First-principles data

PET-OMat-S (machine-learned potential) gives PdFe2CoNi (space group P4mm) an E_f of -0.03 eV per atom.

HSE06 hybrid DFT gives ZrNb4 (space group C2/m) an E_f of 0.08 eV per atom.

WC gives Cu4Se3 (space group #141) (remark: doubtful: it includes the strain energy of another functional's geometry) an E_f of 0.11 eV per atom.

r2SCAN meta-GGA predicts that Ta2TiGe (space group #63) has an E_f of -0.18 eV per atom.

PET-OMat-S (machine-learned potential) gives ScRh2CuB (space group P4/mmm) an E_f of -0.57 eV per atom.

HSE06 hybrid DFT predicts that CsHS (space group P21/m) has an E_f of -0.86 eV per atom. Measurements on CsHS (Pm-3m) find a formation enthalpy of -263 kJ/mol (298 K).

r2SCAN meta-GGA gives Hf3TeS5 (space group #157) (remark: doubtful: it includes the strain energy of another functional's geometry) an E_f of -1.69 eV per atom.

PET-OMat-S (machine-learned potential) gives NaHg2GaSe3S (space group #8) an E_f of -0.52 eV per atom.